First-principles data

amorphous InGaZnO4 (cooled at 3 K/ps), O atom (of those within 4 Å) whose 1s level changes most at an O vacancy holding one H (charge -1; with two electrons trapped on metals) by LAK ΔSCF on r2SCAN geometries (remark: not checked against measurements; a learned potential made the glass; some sites may ionize in a larger cell; some sites include a lasting rearrangement of the glass; most sites are probably less stable than at charge +1) => 1-sigma scatter of the oxygen 1s core-electron binding energy shift (ΔCEBE) across 19 sites 0.43 eV
amorphous Ga2O3, hydroxyl's O at interstitial H (charge +1) by r2SCAN ΔSCF (remark: a learned potential made the glass; some sites include a lasting rearrangement of the glass) => 1-sigma scatter of the oxygen 1s core-electron binding energy shift (ΔCEBE) across 16 sites 0.36 eV
In-Ga-Zn oxide (amorphous, 2:1:3 metal atomic ratio), O atom (of those within 4 Å) whose 1s level changes most at an O vacancy holding one H (charge +1) by HSE06 ΔSCF on r2SCAN geometries (remark: not checked against measurements; a learned potential made the glass) => 1-sigma scatter of the oxygen 1s core-electron binding energy shift (ΔCEBE) across 6 sites 0.52 eV
In-Ga-Zn oxide (amorphous, 2:1:2 metal atomic ratio), O atom (of those within 4 Å) whose 1s level changes most at interstitial H (charge -1) by r2SCAN ΔSCF (remark: not checked against measurements; a learned potential made the glass; some sites aren't minima in HSE06; some sites include a lasting rearrangement of the glass; most sites probably have a lower form) => 1-sigma scatter of the oxygen 1s core-electron binding energy shift (ΔCEBE) across 16 sites 0.33 eV
In-Ga-Zn oxide (amorphous, 4:1:1 metal atomic ratio), hydroxyl's O at an O vacancy holding two H (charge +2) by HSE06 ΔSCF on r2SCAN geometries (remark: a learned potential made the glass; some sites include a lasting rearrangement of the glass) => 1-sigma scatter of the oxygen 1s core-electron binding energy shift (ΔCEBE) across 4 sites 0.25 eV
In-Ga-Zn oxide (amorphous, 3:2:1 metal atomic ratio), O atom (of those within 4 Å) whose 1s level changes most at an O vacancy (charge +2) by r2SCAN ΔSCF (remark: not checked against measurements; a learned potential made the glass; some sites include a lasting rearrangement of the glass) => 1-sigma scatter of the oxygen 1s core-electron binding energy shift (ΔCEBE) across 8 sites 0.51 eV
In-Ga-Zn oxide (amorphous, 1:3:2 metal atomic ratio), O atom (of those within 4 Å) whose 1s level changes most at interstitial H (charge -1) by HSE06 ΔSCF on r2SCAN geometries (remark: not checked against measurements; a learned potential made the glass; some sites aren't minima in HSE06; some sites include a lasting rearrangement of the glass; most sites probably have a lower form) => 1-sigma scatter of the oxygen 1s core-electron binding energy shift (ΔCEBE) across 20 sites 0.41 eV
In-Ga-Zn oxide (amorphous, 1:3:6 metal atomic ratio), hydroxyl's O at interstitial H (charge +1) by LAK ΔSCF on r2SCAN geometries (remark: a learned potential made the glass; some sites aren't minima in HSE06; some sites include a lasting rearrangement of the glass) => 1-sigma scatter of the oxygen 1s core-electron binding energy shift (ΔCEBE) across 15 sites 0.42 eV